According to r2SCAN with spin–orbit coupling, Sr3Ge2B6O16 [P-1, No. 2] has an energy separation of the spin-split valence bands of 0.00 meV, a valence-band spin-splitting strength α_v of 0.00 eV Å, a spin-orbit-induced spin splitting in the conduction band of 0.00 meV and a k-linear conduction-band spin-splitting coefficient of 0.00 eV Å.
At the r2SCAN level, NiMoP [Pnma, No. 62] shows a plasma energy of 3.14 eV, a root mean square (RMS) electron velocity on the Fermi surface of 2.57 ×10⁵ m/s, a ρ_0λ product of 13.4 ×10⁻¹⁶ Ω m², a plasma frequency along the direction where it is lowest of 3.04 eV, a maximum Drude plasma frequency of 3.21 eV and a resistivity scaling figure of merit ρλ for the best axis of 12.4 ×10⁻¹⁶ Ω m².